## amorphous InGaZnO4 generated with a cooling rate of 3 K/ps, In atom (neighbours O at 2.07, 2.10, 2.14, 2.19 and 2.27 Å; nearest metal Zn at 3.02 Å; 4.21 Å from the defect) at an O vacancy (charge +1; the missing O was bonded to 1 In, 1 Ga and 1 Zn; nearest metals In at 1.8 Å, Ga at 2.2 Å, Zn at 2.2 Å, Zn at 2.8 Å and Ga at 3.0 Å)
r2SCAN meta-GGA results
remark: not checked against measurements; a learned potential made the glass; it may ionize in a larger cell; this method's Ga and In couplings were 30 to 70% too small in two measured radicals; the isotropic part lacks core polarization; this form is never the stable one in HSE06
Fermi contact term for ¹¹⁵In: 158 MHz
A_min(¹¹⁵In) (hyperfine principal value of smallest magnitude): 157 MHz
intermediate-magnitude principal value of the ¹¹⁵In hyperfine tensor: 157 MHz
¹¹⁵In HFCC (largest-magnitude principal component): 159 MHz